DFT results

HSE06+D3(BJ) gives SnTeS4 (P-1, #2) (biaxially strained by +1% in the (100) plane) a computed band gap of 1.53 eV.
DD-r2SCANH predicts that La2MoWN6 (R3, #146) has a computed band gap of 1.85 eV.
PBEsol+DMFT gives RhBiSe (P213) a computed band gap of 0.47 eV.
HSE06+D3(BJ) gives WMo2SnSe8 (P3m1) a computed band gap of 0.00 eV.
optPBE-vdW gives IrCoZn6 (Pmm2, #25) a computed band gap of 0.00 eV.
DFT-LDA gives Cu4In3Sn2Sb (P3m1, #156) a computed band gap of 0.00 eV.
HISS predicts that CaCo2AsP (I4mm, #107) has a computed band gap of 0.00 eV.
HSE predicts that AsNi2GaO6 (R3) has a computed band gap of 3.13 eV.
HSE gives BaSiOSe2 (P2_12_12_1, #19) (constrained to the SrSiOSe2 lattice) a computed band gap of 3.88 eV.
HSE predicts that W3Ag2Ni (P4/mmm, #123) (constrained to the W3Ir2Ni lattice) has a computed band gap of 0.00 eV.
vdW-DF-cx gives TaNbNi2Si2 (Pmn21) (at 16 GPa) a computed band gap of 0.00 eV.
HSE predicts that RbAsS3 (Immm) has a computed band gap of 2.55 eV.
HSE predicts that Cd3STe2 (Imm2, #44) has a computed band gap of 1.46 eV.
HSE gives Pb2GeO4 (Pmc2_1, #26) a computed band gap of 1.08 eV.
MS1 predicts that TiSiC2 (Pmc2_1, #26) (constrained to the HfSiC2 lattice) has a computed band gap of 0.80 eV.
PBEsol+DMFT gives Fe3PtPd2Ni2 (Amm2, #38) (biaxially strained by -1% in the (010) plane) a computed band gap of 0.00 eV.
GW (G₀W₀@HSE06) gives AlBrI2 (P-1) (at 4 GPa) a computed band gap of 4.50 eV.
HSE gives Ni4Zn3 (I4/mmm, #139) a computed band gap of 0.00 eV.
HSEsol predicts that K2ZrTaO6 (Fm-3m, #225) has a computed band gap of 0.00 eV.
DFT-LDA predicts that Cs2AgBiCl6 (P4/mmm, #123) (P4/mmm atomic arrangement with 33% mixed pairs) has a computed band gap of 0.00 eV. Experimentally, Cs2AgBiCl6 (double perovskite, Fm-3m) has a band gap of 2.77 eV.
HSE predicts that V7InN2 (P4/mmm, #123) has a computed band gap of 0.00 eV.
rSCAN predicts that MgGa2HfO6 (R3, #146) has a computed band gap of 4.35 eV.
HSE06+D3(BJ) predicts that InBi2Te4 (R-3m, #166) (R-3m atomic arrangement with 20% mixed pairs) has a computed band gap of 0.00 eV.
r2SCAN+D4 gives rhombohedral As2Te3 ((0001) biaxial strain, ε_∥ = +2.25%, ε_⊥ = 0) a computed band gap of 0.27 eV. Measurements on unstrained As2Te3 (monoclinic, C2/m) find a band gap of 1.0 eV (0 K).
HSE predicts that Ba2MgHgO4 (P2/m, #10) has a computed band gap of 3.08 eV.
r²SCAN gives WAu5 (P-62m) a computed band gap of 0.00 eV.
r2SCAN+rVV10 predicts that Cr3Mo3Ge2 (R32, #155) has a computed band gap of 0.00 eV.
GGA-PBEsol gives Sc6ZnS2 (P-6) a computed band gap of 0.00 eV.
HSE06+D3 gives COTe (R3m, #160) (2 GPa) a computed band gap of 3.26 eV.
HSE06+D3 predicts that PbH3Br (Cmc2_1, #36) has a computed band gap of 4.20 eV.
r2SCAN+D3(BJ) gives HfZrTaS6 (Cm) a computed band gap of 0.00 eV.
HSE06+D3 predicts that As2S3 (P-1, #2) (uniaxially strained by +1% along [010]) has a computed band gap of 2.84 eV. When unstrained As2S3 (amorphous, glass) is measured, the band gap is 2.5 eV.